Task: estimate the PBE+D3(BJ) result for MoS2Se2V (space group P-6m2).
Answer: density of states within about 0.4 eV of the Fermi level 0.384 states/eV per atom, spin polarisation near the Fermi level -26.24 % and largest spin moment on one atom 0.684 μB

Task: estimate the DFT (PBEsol) result for Sn_As in AgAsK2 (space group Cmcm) (Sn doping level: 25%).
Answer: net spin moment of the cell 1 μB and largest spin moment on one atom 0.229 μB

Q: What does DFT (PBEsol) give for HfInO6TlZr (space group Cm)?
A: The mean distance from Zr to its 4 nearest neighbours is 1.974 Å and the mean distance from Hf to its 4 nearest neighbours is 1.952 Å.

Task: estimate the RPBE result for AgIO4 (space group I-42m) (remark: doubtful: it includes the strain energy of another functional's geometry).
Answer: energy of formation 0.28 eV/atom

Task: estimate the HSE06+D3(BJ) result for a freestanding sheet of Ga2In2Se3Te (remark: doubtful).
Answer: electron affinity 3.76 eV

Q: What does DFT (PBEsol) give for Sc2Si3Y2 (space group P-6m2)?
A: The bulk modulus is 66 GPa.

Q: What does DFT (PBEsol) give for BaS2Sn(0 1 0) (space group P21/c) (slab thickness = 18.1 Å)?
A: The surface energy is 0.23 J/m2.

Task: estimate the DFT (LDA) result for Mo2NbS8W (space group P-6m2).
Answer: energy of formation -1.12 eV/atom

Task: estimate the DFT (PBEsol) result for the (1 0 0) surface of diindium pentatelluride (In2Te5) (space group I4/m) (slab thickness = 8.0 Å).
Answer: electron affinity 4.14 eV

Q: What does PBE0 give for v_Se^0 (site 1 of 2) in Hg6SSe2Te3 (space group P3m1) (calculated in a cell of 36 atoms)?
A: The theoretical widest gap near the Fermi level is 0.458 eV and the theoretical gap between filled and empty levels is 0.458 eV.

Q: What does PBE0@PBE give for anticotunnite rubidium sulfide(0 1 0) (slab thickness = 7.6 Å)?
A: The electron affinity is 0.98 eV.

Q: What does DFT (PBEsol) give for the (11-20) surface of L11 PtAg (space group R-3m) (8.3 Å film)?
A: The work function is 4.80 eV.

Task: estimate the DFT (PBEsol) result for Al2CoMn(1 1 0) (space group P4/mmm) (slab thickness = 5.9 Å).
Answer: work function 4.77 eV

Task: estimate the DFT (PBEsol) result for cubic cesium silver bismuth iodide.
Answer: mean electronic relative permittivity 7.394, long-wavelength refractive index (mean over directions) 2.719 and birefringence (extraordinary less ordinary index) 0.000

Q: What does PET-MAD-S 1.6 (machine-learned potential) give for Al2As5GaIn2 (space group Cm)?
A: The volume is 24.9 Å³/atom.

Task: estimate the HSEsol result for a freestanding sheet of CdCl4Ni (space group C2/m) (thickness 1 layer).
Answer: electron affinity 4.37 eV